Computed values

Si0.5Ge0.5(100)(2×1) with two H per dimer (one on each atom), etch step (*Ge)2(*GeH)SiH + H2O(g) → (*Ge)(*GeH)SiH(OH) + *GeH (H2O breaking the Si-Ge back bond), at the Si that starts bonded to H at 1.49, Ge at 2.38, Ge at 2.39 and Ge at 2.45 Å, whose 2.39 Å bond breaks, 1.22 nm² cell by HSE06-D3(BJ)//r2SCAN+rVV10 (remark: r2SCAN+rVV10 missed its lab check on barriers; one random arrangement of the alloy) => forward barrier from the adsorbed state 1.46 eV, transition state energy E_TS referenced to the free reactants 1.24 eV, reverse barrier 1.16 eV, overall energy barrier (largest rise from any state to a later one) 1.46 eV
Si(110), with one H on each top Si atom, reaction Si-H* + SiH3Cl → Si-SiH3* + HCl, 1.25 nm² cell by ωB97M-V//r2SCAN+rVV10 (remark: r2SCAN+rVV10 missed its lab check on barriers) => activation energy E_a referenced to the adsorbed state 2.54 eV, ΔE_TS (vs. separated reactants) 2.27 eV
OH-terminated amorphous SiO2 (4.1 OH nm⁻²), etch step (*O)SiF3 + H2(g) → *OH + SiHF3(g) (H2 breaking the last Si-O back bond; once the site has reacted with 2 HF), at the Si that starts bonded to F at 1.56, F at 1.57, F at 1.57 and O at 1.60 Å, whose 1.60 Å bond breaks, 1.45 nm² cell by r2SCAN+rVV10 (remark: this method missed its lab check on barriers; one patch of a glass that a learned potential made; one site of one small amorphous model; the surface is metastable, as it has a lower form) => forward barrier from the adsorbed state 2.39 eV, transition state energy E_TS referenced to the free reactants 2.31 eV, reverse barrier from the adsorbed products 1.42 eV
amorphous Si3N4 film surface with NH2 and NH site densities of 4.3 and 4.3 nm⁻², respectively, reaction N-H* + Si2Cl6 → N-Si(SiCl3)Cl2* + HCl, 1.16 nm² cell by optB88-vdW//r2SCAN+rVV10 (remark: r2SCAN+rVV10 missed its lab check on barriers; includes a surface proton's move; its edge-sharing tetrahedra may be unusually reactive; one patch of a glass that a learned potential made; the slab has a lower form) => activation energy E_a referenced to the adsorbed state 0.74 eV